According to r2SCAN on r2SCAN+rVV10 geometries, the reaction Si-O + H2 → Si-H + H-O of one molecule with one Si-O bond in FSG (SiOF) with 7 at.% F (modeled as Si36F8O68) (for one 1.63 Å Si–O bond selected for low product energy, attacked Si coordinated by 4 O, leaving O by 2 Si, Si–O–Si angle 123°) (remark: not checked against measurements; the glass is a bond-switching model) has an insertion energy of the intact molecule from the gas phase to a site beside the bond in the empty glass of 0.07 eV. According to r2SCAN, Sn diffusion by exchange with a vacancy in NiAl (Pm-3m) (replacing aluminum, with an aluminum-site vacancy as its partner) (remark: not checked against measurements; an upper bound; activation energies built on it missed their lab check) has a barrier to long-range 3D migration of 2.34 eV and a maximum saddle-point energy of the dopant-moving jumps, with the lowest dopant–vacancy pair as zero of 1.77 eV. According to r2SCAN+rVV10, a free-standing (011) film of 8 cation layers cut from polar orthorhombic (Pca21) ZrO2 (polar axis c, with 3 H2O taken up on each face per 38 Å² cell) (remark: not checked against measurements; includes the effect of the field from its faces' net charge) has a half the slab's total excess 2D stress along the 5.27 Å lattice vector (tensile positive) of -1.24 N/m, a surface excess stress per side of the slab, at right angles to the 5.27 Å cell axis (negative if compressive) of -1.86 N/m and a magnitude of the excess shear force per unit length per face along the 5.27 Å cell edge of 0.05 N/m. At the HSE06 on r2SCAN geometries level, an In atom (bonded to 4 O at 2.06 to 2.24 Å) in In-Ga-Zn oxide (amorphous, 2:1:1 metal atomic ratio) (no defects, quench #2) (remark: such values missed their lab check, which had only other elements; a learned potential made the glass) shows a quadrupole coupling constant C_Q of ¹¹⁵In of 329 MHz. At the r2SCAN level, a Si–H defect pair (Si_Hf–H_i) in HfZrO4 (Pc) (polar orthorhombic phase, alternating Hf/Zr (001) layers, charge state +1) shows a Bader atomic charge at a single O site (distance to defect centre: 3.0 Å) of -1.30 e, a Bader atomic charge at a single O site (distance to defect centre: 3.1 Å) of -1.34 e, a Bader atomic charge at a single Hf site (distance to defect centre: 3.3 Å) of 2.64 e, a mean QTAIM charge q(Zr) of 2 atoms 3.4 Å from the centre of the defect of 2.66 e, a Bader atomic charge at a single O site (distance to defect centre: 3.7 Å) of -1.32 e and a Bader atomic charge at a single O site (distance to defect centre: 3.8 Å) of -1.35 e. According to r2SCAN, an In atom (bonded to 6 O; 3.72 Å from the defect) at an O vacancy holding one H (charge +1; as H on metal; the missing O was bonded to 1 In, 1 Ga and 1 Zn; nearest metals Ga at 2.0 Å, Zn at 2.0 Å, In at 2.5 Å, Zn at 3.2 Å and In at 3.4 Å) in amorphous InGaZnO4 (remark: not checked against measurements; a learned potential made the glass; without the cell's charged background, about 0.2 eV higher per unit of positive charge; with the core hole its sign may differ) has an initial-state ΔBE(In 1s) vs. the In mean in the defect-free film of -0.30 eV and an initial-state In 1s core-level shift (CLS) from the same atom's binding energy in the pristine structure of -0.04 eV. At the PBE0-D3(BJ)//ωB97X-D3(BJ) level, the gas-phase dissociation IrCp(C2Me2) → Ir(C2Me2) + Cp (C2Me2: 2-butyne) (remark: not checked against measurements) shows a bond dissociation energy at 0 K of 4.86 eV. At the ωB97M-V//r2SCAN+rVV10 with a CCSD(T) cluster correction level, the reaction N-H* + Si2H6 → N-SiH3* + SiH4 (first ligand exchange) on β-Si3N4(0001) bearing 6.0 NH2 groups and 6.0 NH groups per nm² (1.50 nm² surface cell) (remark: r2SCAN+rVV10 missed its lab check on barriers) shows a surface reaction barrier from the adsorbed reactant, E_act of 1.50 eV, a saddle-point energy relative to the separated reactants of 1.08 eV, a reverse activation barrier measured from the adsorbed final state of 2.14 eV and an overall barrier height, largest energy difference between any state and a later, higher one, counting desorption of 1.50 eV. According to ωB97M-V/SMD//B3LYP-D4 with no outer waters, the aqueous conversion of [In(C6H6O7)(H2O)4]⁺ (pentagonal bipyramidal, singlet, ligand bound by 1 alcohol OH and 2 carboxyl O, protonated at carboxyl O and coordinated alcohol O) to [In(C6H6O7)(H2O)3]⁺ (octahedral, singlet, ligand bound by 1 alcohol OH and 2 carboxyl O, protonated at carboxyl O and coordinated alcohol O) (balanced by liquid water; ligand, in any protonation state: citrate) (remark: not checked against measurements) has a change in standard Gibbs free energy at 25 °C of -7.2 kJ mol⁻¹. According to a collision-limit estimate on CCSD(T)//PBE0-D3(BJ), the gas-phase reaction P(vinyl)Cl2 → PCl2 + vinyl (remark: not checked against measurements) has a log₁₀ of the upper-bound high-pressure-limit rate coefficient in s⁻¹ at 200 °C of -16.8, a log₁₀ of the upper-bound high-pressure-limit rate coefficient in s⁻¹ at 300 °C of -10.5 and a log₁₀ of the upper-bound high-pressure-limit rate coefficient in s⁻¹ at 400 °C of -6.1. At the r2SCAN level, a Zn atom (bonded to 4 O; 3.21 Å from the defect) at interstitial H (charge -1; as H on metal; nearest metals Zn at 1.6 Å, Zn at 1.7 Å, Zn at 3.2 Å, Zn at 3.2 Å and Zn at 3.2 Å) in a-GaZnO (Ga:Zn = 1:5) (remark: not checked against measurements; a learned potential made the glass; usually not the lowest form at this charge; without the cell's charged background, about 0.2 eV higher per unit of positive charge; with the core hole its sign may differ) shows an initial-state ΔBE(Zn 1s) vs. the Zn mean in the defect-free film of -0.54 eV and an initial-state Zn 1s core-level shift (CLS) from the same atom's binding energy in the pristine structure of -0.06 eV. According to ωB97X-D3(BJ), the gas-phase reaction Ru(tmm)(CO)2 + Si(CH3)(OSiH3)3 → Ru(Si(OSiH3)3)(CH3)(tmm)(CO)2 (second reactant: a molecular model of a methyl; surface modeled: a low-k organosilicate; tmm: trimethylenemethane) has a Δ‡S at 298 K and 1 bar (singlet PES, referenced to separated reactants) of -222.3 J/(mol K) and a ZPVE term in the enthalpy barrier for the singlet channel with respect to infinitely separated reactants of 6.6 kJ mol⁻¹. According to r2SCAN+rVV10, a Se vacancy near the interface of h-BN on monolayer WSe2 (1.6 Å into the monolayer WSe2 from interface 2, at a site bonded to 3 W, Fermi level at the VBM of monolayer WSe2, against trigonal Se) (remark: one site in one model; includes a wider rearrangement of the stack; not converged with the cell's size; not checked against measurements) has a formation energy (q = -2) of 5.94 eV. At the r2SCAN with semicore states level, an O atom (bonded to 3 In and 1 Zn at 1.94 to 2.34 Å) in In-Ga-Zn oxide (amorphous, 3:1:2 metal atomic ratio) (no defects, quench #7) (remark: such values missed their lab check; a learned potential made the glass) shows a ¹⁷O quadrupole coupling constant (C_Q) of -1.81 MHz. At the ωB97X-D3(BJ) level, gaseous Mn(iPr-amd)⁻ (sextet, anion of: (N,N'-diisopropylacetamidinato)manganese) shows a Hirshfeld charge on Mn of -0.42 e, a Hirshfeld charge on the N,N'-diisopropylacetamidinato ligand of -0.58 e, a Hirshfeld spin population on the Mn atom of 4.90 and a Hirshfeld spin population on the N,N'-diisopropylacetamidinato ligand of 0.10. At the ωB97M-V//ωB97X-D3(BJ) level, gaseous CH3NC(CH3)CHC(CH3)NCH2 (remark: not checked against measurements) shows an adiabatic electron affinity of 0.43 eV.